Simulation summary

- Bi2S3 (R-3m), sheet, 3 layers: r2SCAN+rVV10 electron affinity 5.3 eV
- scandium aluminate(11-20) slab (No. 161), film thickness 10.2 Å: PBEsol electron affinity 2.9 eV